Computed values

Formula  Symmetry  Case  Theory  Remark  Result
methylated a-SiO<sub>2</sub> (SiOCH model) with 2.8 Si-CH<sub>3</sub> and 1.4 OH per nm²  -  HfCl4 adsorbed on a full inhibitor layer of butylphosphonic acid (bound by BuPO3H2 + OH* → PC4H10O3* + H2O; 0.7 per nm²), surface cell area 1.45 nm², p = 10 Pa  transition-state theory on ωB97M-V//r2SCAN+rVV10  not checked against measurements; one patch of a glass that a learned potential made; the slab may have a lower form; with estimated vibrations  log10 θ<sub>eq</sub> of the intact molecule at 250 °C, neglecting reactions 0.0
the gas-phase reaction Hf(NH2)2(NMe2)2 → Hf(NH2)(NMe2)2 + NH2  -  -  a collision-limit estimate on ωB97M-V//PBE0-D3(BJ)  not checked against measurements  upper bound on log10(k∞/s⁻¹) at 200 °C -31.2; upper bound on log10(k∞/s⁻¹) at 300 °C -22.6; upper bound on log10(k∞/s⁻¹) at 400 °C -16.7
Mo  Im-3m  kink in the step along [1-11] on the (110) surface, unreconstructed, from the vicinal (13 11 -4) surface with kinks 9.0 Å apart and terraces 9.2 Å wide, for the Mo atom with 9 neighbours within 3.25 Å  GGA-PBEsol  -  atomic shift from the bulk-truncated position perpendicular to the vicinal plane (positive toward the vacuum) -0.17 Å; mean signed deviation of bond lengths from their bulk values -1.9 %; occupied d-band center relative to the Fermi level -2.33 eV
amorphous Ta2O5 between TiN(001) electrodes with 5.2 more O per nm²  -  Ta atom (bonded to 6 O at 1.86 to 2.22 Å; 3.5 Å into the amorphous Ta2O5 from the electrode's outer plane) in a stack  r2SCAN ΔSCF  atoms' shifts narrowly missed their lab check; one small model of the interface; the shift's zero is unsure by a few tenths of an eV  Ta 4f BE shift (reference: mean peak position in amorphous Ta<sub>2</sub>O<sub>5</sub>, 3–5.5 Å from the metal) -0.41 eV